Computed values

We ran r²SCAN ΔSCF on r²SCAN+rVV10 geometries on an N atom (bonded to 2 C and Hf; one of 2 alike) of intact adsorbed Hf(NMe2)4 on bare (101̄0) β-Si₃N₄ (θ = 0.76 nm⁻²) (remark: not checked against measurements; at best metastable, as a reacted form is lower; a bond of the surface opens) and found that its core-level N 1s binding-energy shift (relative to N bonded to 2 C and Hf in gaseous Hf(NMe2)4) is 1.56 eV, its initial-state part of the N 1s shift (relative to N bonded to 2 C and Hf in gaseous Hf(NMe2)4) is 2.59 eV and its final-state (screening) part of the N 1s shift (relative to N bonded to 2 C and Hf in gaseous Hf(NMe2)4) is -1.03 eV.
When an N atom (in C12H33HfN4; bonded to 2 C and Hf; one of 2 alike) of reacted Hf(NEtMe)4 (turned into C12H33HfN4 (with H from the slab, on Ga and O)) on amorphous InGaZnO4 with 6.9 OH per nm² (coverage 0.43 per nm²) is calculated with r²SCAN ΔSCF on r²SCAN+rVV10 geometries (remark: not checked against measurements; one small patch, and a learned potential made the glass; the surface is metastable, as it has a lower form; other products may be lower), the core-level N 1s binding-energy shift (relative to N bonded to 2 C and Hf in gaseous Hf(NEtMe)4) is -0.70 eV, the initial-state part of the N 1s shift (relative to N bonded to 2 C and Hf in gaseous Hf(NEtMe)4) is 0.02 eV and the final-state (screening) part of the N 1s shift (relative to N bonded to 2 C and Hf in gaseous Hf(NEtMe)4) is -0.72 eV.
When an N atom (bonded to 2 C and Hf, and to Si of the surface) of intact adsorbed Hf(NMe2)4 on Si₀.₅Ge₀.₅(100) with Si–OH and Ge–H on every dimer, alternating sides along the dimer row (θ = 0.82 nm⁻²) is calculated with r²SCAN ΔSCF on r²SCAN+rVV10 geometries (remark: not checked against measurements; one random arrangement of the alloy; at best metastable, as a reacted form is lower), the core-level N 1s binding-energy shift (relative to N bonded to 2 C and Hf in gaseous Hf(NMe2)4) is 0.52 eV, the initial-state part of the N 1s shift (relative to N bonded to 2 C and Hf in gaseous Hf(NMe2)4) is 2.13 eV and the final-state (screening) part of the N 1s shift (relative to N bonded to 2 C and Hf in gaseous Hf(NMe2)4) is -1.61 eV.
We ran PBEsol ΔSCF on r²SCAN+rVV10 geometries on an N atom (in a molecule with no bond to the surface; bonded to 2 H and N; accepting an H bond from O) of intact adsorbed tBuNHNH2 on SiO₂(101) (α-cristobalite, single SiOH: 4.9 nm⁻²) (θ = 0.61 nm⁻²) (remark: not checked against measurements) and found that its core-level N 1s binding-energy shift (relative to N bonded to 2 H and N in gaseous tBuNHNH2) is 0.71 eV.
When an N atom (in C6H18N3Ti; bonded to 2 C and Ti) of the adsorbed product of the step Ti(NMe2)4 → Ti(NMe2)3* + NMe2* on adsorbate-free Ta(110) (θ = 0.81 nm⁻²) is calculated with RPBE ΔSCF on r²SCAN+rVV10 geometries (remark: not checked against measurements; the product may have lower forms), the core-level N 1s binding-energy shift (relative to N bonded to 2 C and Ti in gaseous Ti(NMe2)4, after adding the adsorbate-free surface's work function) is -0.08 eV.
When an N atom (in C12H33HfN4; bonded to H, 2 C and Hf) of reacted Hf(NEtMe)4 (turned into C12H33HfN4 (with H from the slab, on O)) on amorphous HfO₂ bearing 6.7 OH groups per square nanometer (θ = 0.42 nm⁻²) is calculated with HSE06 ΔSCF on r²SCAN+rVV10 geometries (remark: not checked against measurements; one small patch, and a learned potential made the glass; other products may be lower), the core-level N 1s binding-energy shift (relative to N bonded to 2 C and Hf in gaseous Hf(NEtMe)4) is 1.26 eV.
We ran r²SCAN ΔSCF on scandium on the magnesium site neighboring nitrogen on the oxygen site in MgO (charge 0, atom: N with 1 Sc at 2.00 Å and 5 Mg at 2.10 Å, part of the defect) (remark: such values missed their lab check) and found that its core-level N 1s binding-energy shift (relative to N on O's site at charge -1) is 1.09 eV, its initial-state part of the N 1s shift (relative to N on O's site at charge -1) is 1.28 eV and its final-state (screening) part of the N 1s shift (relative to N on O's site at charge -1) is -0.19 eV.
When a hydrogen interstitial defect neighboring magnesium on the boron site in h-BN (at the measured lattice, charge 0, atom: N with 1 H at 1.02 Å, 2 B at 1.45 Å and 1 Mg at 2.10 Å, 1.0 Å from the defect) is calculated with HSE06 ΔSCF on r²SCAN geometries (remark: such values missed their lab check), the core-level N 1s binding-energy shift (relative to the perfect crystal) is 0.45 eV.
We ran PBEsol ΔSCF on r²SCAN+rVV10 geometries on an N atom (in NH2; bonded to 2 H, and to 2 Al of the surface) of the adsorbed product of the step NH3 → NH2* + H* (NH3 dissociates at a bond to H) on adsorbate-free Al(111) (θ = 0.91 nm⁻²) (remark: not checked against measurements; the product may have lower forms) and found that its core-level N 1s binding-energy shift (relative to N bonded to 3 H in gaseous NH3, after adding the adsorbate-free surface's work function) is -2.79 eV.
We ran PBEsol ΔSCF on r²SCAN+rVV10 geometries on an N atom (in NH2; bonded to 2 H, and to 2 Cu of the surface; one of 2 alike) of the adsorbed product of the step N2H4 → NH2* + NH2* (N2H4 dissociates at its N-N bond) on adsorbate-free Cu(111) (θ = 1.14 nm⁻²) (remark: not checked against measurements; the product may have lower forms) and found that its core-level N 1s binding-energy shift (relative to N bonded to 2 H and N in gaseous N2H4, after adding the adsorbate-free surface's work function) is -3.39 eV.
When an N atom (bonded to 3 Hf at 2.03 to 2.15 Å and 1 Ti at 2.14 Å; 0.1 Å from the defect's centre; 2.1 Å into the amorphous HfO2 from the electrode's outer plane) at an O vacancy (2.2 Å into the amorphous HfO2 from the electrode's outer plane) in a stack of amorphous HfO2 between TiN(001) electrodes is calculated with r²SCAN ΔSCF (remark: atoms' shifts narrowly missed their lab check; one small model of the interface; the stack has a lower, rebuilt form; includes a wider rearrangement of the stack; atoms move off their sites), the core-level N 1s binding-energy shift (relative to the same atom without the defect) is -0.18 eV.
We ran PBEsol ΔSCF on r²SCAN geometries on tin on the gallium site neighboring aluminum on the gallium site in GaN (charge +1, atom: N with 1 Al at 1.91 Å, 2 Ga at 1.98 Å and 1 Sn at 2.05 Å, 1.9 Å from the defect) (remark: such values missed their lab check) and found that its core-level N 1s binding-energy shift (relative to the perfect crystal) is 0.63 eV.
We ran r²SCAN ΔSCF on r²SCAN+rVV10 geometries on an N atom (in C8H23HfN4; bonded to 2 C and Hf; N-C 1.45 Å, N-Hf 2.03 Å) of reacted Hf(NMe2)4 (split into C8H23HfN4 (on C) and H (on C)) on clean diamond(100)-(2×1) surface with symmetric dimers (θ = 0.99 nm⁻²) (remark: not checked against measurements; other products may be lower) and found that its core-level N 1s binding-energy shift (relative to N bonded to 2 C and Hf in gaseous Hf(NMe2)4) is 0.39 eV, its initial-state part of the N 1s shift (relative to N bonded to 2 C and Hf in gaseous Hf(NMe2)4) is 1.47 eV and its final-state (screening) part of the N 1s shift (relative to N bonded to 2 C and Hf in gaseous Hf(NMe2)4) is -1.08 eV.
When scandium on the hafnium site neighboring nitrogen on the oxygen site in ordered Hf₀.₅Zr₀.₅O₂ in Pc, #7 (polar orthorhombic phase, Hf and Zr in alternate (001) planes, charge +2, on the O site with 2 Hf at 2.04 to 2.13 Å and 1 Zr at 2.17 Å, atom: N with 2 O at 1.47 Å, 1 Sc at 2.09 Å and 1 Hf at 2.26 Å, part of the defect) is calculated with PBEsol ΔSCF on r²SCAN geometries (remark: such values missed their lab check), the core-level N 1s binding-energy shift (relative to N on O's site at charge -1) is 5.48 eV.
We ran r²SCAN ΔSCF on r²SCAN+rVV10 geometries on an N atom (bonded to 2 H and C, and to Ru of the surface) of intact adsorbed MeNH2 on Ru(0001) surface with a monolayer of hydrogen adsorbed at fcc hollow sites (θ = 0.99 nm⁻²) (remark: not checked against measurements) and found that its core-level N 1s binding-energy shift (relative to N bonded to 2 H and C in gaseous MeNH2, after adding the adsorbate-free surface's work function) is -0.48 eV, its initial-state part of the N 1s shift (relative to N bonded to 2 H and C in gaseous MeNH2, after adding the adsorbate-free surface's work function) is 2.69 eV and its final-state (screening) part of the N 1s shift (relative to N bonded to 2 H and C in gaseous MeNH2, after adding the adsorbate-free surface's work function) is -3.17 eV.
We ran PBEsol ΔSCF on r²SCAN+rVV10 geometries on an N atom (bonded to C and W, and to Ti of the surface) of intact adsorbed W(NtBu)2(NMe2)2 on clean (001) face of TiSi₂ in the C54 structure (θ = 0.64 nm⁻²) (remark: not checked against measurements; the thin slab distorts; the surface is metastable, as it has a lower form; partly dissociated, with a bond stretched by over 18%; a bond of the surface opens) and found that its core-level N 1s binding-energy shift (relative to N bonded to C and W in gaseous W(NtBu)2(NMe2)2, after adding the adsorbate-free surface's work function) is -1.78 eV.
We ran HSE06 ΔSCF on an N atom (bonded to 2 H at 1.01 to 1.04 Å and 2 Si at 1.77 to 1.93 Å; 4.1 Å from the defect's centre; 1.4 Å into the amorphous Si3N4 from the interface at the N face (000-1) of Al0.25Ga0.75N) at an N vacancy (charge +3; 3.7 Å into the amorphous Si3N4 from the interface at the N face (000-1) of Al0.25Ga0.75N) in a stack of Si₃N₄/Al₀.₂₅Ga₀.₇₅N (polar faces) (remark: atoms' shifts narrowly missed their lab check; one small model of the interface; includes a wider rearrangement of the stack; atoms move off their sites; a bond of the stack has broken) and found that its core-level N 1s binding-energy shift (relative to the same atom without the defect) is 2.95 eV.
We ran HSE06 ΔSCF on r²SCAN+rVV10 geometries on an N atom (in a molecule with no bond to the surface; bonded to 2 N; accepting an H bond from O) of intact adsorbed benzotriazole on Si(100)-(2×1), with one OH and one H on each dimer, and every OH on the same side of the row (coverage 0.85 per nm²) (remark: not checked against measurements; the surface is metastable, as it has a lower form; less sure, as electrons probably drifted into a level that the hole pulls down) and found that its core-level N 1s binding-energy shift (relative to N bonded to 2 N in gaseous benzotriazole) is -0.31 eV.
We ran RPBE ΔSCF on r²SCAN+rVV10 geometries on an N atom (bonded to H, C and Si, and to Mo of the surface; one of 2 alike) of intact adsorbed SiH2(NHtBu)2 on adsorbate-free Mo(110) (θ = 0.65 nm⁻²) (remark: not checked against measurements; at best metastable, as a reacted form is lower) and found that its core-level N 1s binding-energy shift (relative to N bonded to H, C and Si in gaseous SiH2(NHtBu)2, after adding the adsorbate-free surface's work function) is -0.26 eV.
When an N atom (in C6H18N3Sn; bonded to 2 C and Sn) of reacted Sn(NMe2)4 (split into C6H18N3Sn (on Ni and Si) and C2H6N (on Si)) on NiSi(010) (clean surface, Pnma indexing, b = shortest axis) (θ = 0.44 nm⁻²) is calculated with RPBE ΔSCF on r²SCAN+rVV10 geometries (remark: not checked against measurements; the thin slab distorts; the surface is metastable, as it has a lower form; other products may be lower; a charge-transfer final state, so the main line may lie higher), the core-level N 1s binding-energy shift (relative to N bonded to 2 C and Sn in gaseous Sn(NMe2)4, after adding the adsorbate-free surface's work function) is -0.79 eV.
We ran r²SCAN ΔSCF on Zr on Al's site next to a vacancy of N in wurtzite AlN in P63mc (charge -2, atom: N with 3 Al at 1.85 to 1.88 Å and 1 Zr at 2.22 Å, 2.2 Å from the defect) (remark: such values missed their lab check) and found that its core-level N 1s binding-energy shift (relative to the perfect crystal) is -1.41 eV, its initial-state part of the N 1s shift (relative to the perfect crystal) is -1.14 eV and its final-state (screening) part of the N 1s shift (relative to the perfect crystal) is -0.27 eV.
When an N atom (bonded to 2 C and Hf, and to Ta of the surface; N-C 1.47 Å, N-Hf 2.29 Å, N-surface Ta 2.30 Å; one of 2 alike) of intact adsorbed Hf(NMe2)4 on uncovered, distorted (100) face of TaN in its cubic phase (θ = 0.65 nm⁻²) is calculated with RPBE ΔSCF on r²SCAN+rVV10 geometries (remark: not checked against measurements; the thin slab distorts; the surface is metastable, as it has a lower form; the slab is probably too thin, so it may be 0.4 eV off; the hole is probably overscreened in this small cell), the core-level N 1s binding-energy shift (relative to N bonded to 2 C and Hf in gaseous Hf(NMe2)4, after adding the adsorbate-free surface's work function) is -0.52 eV.
We ran r²SCAN ΔSCF on r²SCAN+rVV10 geometries on an N atom (bonded to 2 C and Hf) of intact adsorbed HfCp(NMe2)3 on clean Cu₂O(111) (θ = 0.81 nm⁻²) (remark: not checked against measurements; another termination may be more stable; the surface is metastable, as it has a lower form; partly dissociated, with a bond stretched by over 18%) and found that its core-level N 1s binding-energy shift (relative to N bonded to 2 C and Hf in gaseous HfCp(NMe2)3, a mean over 3 such atoms) is 0.08 eV, its initial-state part of the N 1s shift (relative to N bonded to 2 C and Hf in gaseous HfCp(NMe2)3, a mean over 3 such atoms) is 1.42 eV and its final-state (screening) part of the N 1s shift (relative to N bonded to 2 C and Hf in gaseous HfCp(NMe2)3, a mean over 3 such atoms) is -1.34 eV.
We ran PBEsol ΔSCF on HSE06 geometries on an N atom (bonded to 4 Ga at 1.90 to 2.00 Å; 2.3 Å from the defect's centre; 6.2 Å into the GaN from the interface at the N face (000-1) of GaN) at interstitial H (charge -1; 4.9 Å into the GaN from the interface at the N face (000-1) of GaN) in a stack of Al₂SiO₅/GaN(0001) interface (remark: atoms' shifts narrowly missed their lab check; one small model of the interface) and found that its core-level N 1s binding-energy shift (relative to the same atom without the defect) is -0.57 eV, its initial-state part of the N 1s shift (relative to the same atom without the defect) is -0.53 eV and its final-state (screening) part of the N 1s shift (relative to the same atom without the defect) is -0.04 eV.